Simulation summary

1. outward diffusion of H at the Ir(111) surface, the most weakly bound atom of an adsorbed layer of 15.5 H atoms/nm² (9 per cell), with the others left on the surface, from its most stable site up to 2.15 Å deep to that on the surface: rev-vdW-DF2 (remark: not checked against measurements; a lower route may have been missed; rough, as the saddle is mainly a motion of other atoms) ZPE-corrected barrier minus uncorrected barrier -0.04 eV, attempt frequency at 300 °C 9.9e+12 s⁻¹